Calculated properties

Within r2SCAN, Sn on Si's site at the C core of the 90° Shockley partial in SiC (F-43m) (Burgers vector 1/6⟨112⟩, line along ⟨110⟩, glide plane (111), core structure: glide set, with the double-period reconstruction, one defect per 12.3 Å of line) is found to have a dNN(Sn), bulk, q = 0 of 2.09 Å, a q_Löwdin(Sn), bulk, defect charge 0 of 1.09 e and a relaxation volume in the bulk, charge state 0 of 9.6 Å³.